r2SCAN gives MoMnP [P-62m, No. 189] a largest atom-resolved magnetic moment of 2.53 μ_B, a magnetization of 0.00 T, an abs(P(EF)) of 0.00 % and a FM stabilisation energy against the most favourable competing order of -112 meV per magnetic atom.
r2SCAN gives Nb20Co3Pt6Al [Pm] (remark: the magnetic order is undecided) a largest atom-resolved magnetic moment of 1.53 μ_B, a magnetization of 0.03 T, an abs(P(EF)) of 7 % and a FM stabilisation energy against the most favourable competing order of -14 meV per magnetic atom.
r2SCAN predicts that Fe₄RhPt₄B [P1, No. 1] has a largest atom-resolved magnetic moment of 3.30 μ_B, a magnetization of 1.19 T, an abs(P(EF)) of 36 % and a FM stabilisation energy against the most favourable competing order of 35 meV per magnetic atom.
r²SCANh gives NaDyCu₆O₈ [Pm-3, No. 200] (remark: 4f moments left out) a largest atom-resolved magnetic moment of 0.64 μ_B, a magnetization of 0.00 T and a FM stabilisation energy against the most favourable competing order of -59 meV per magnetic atom.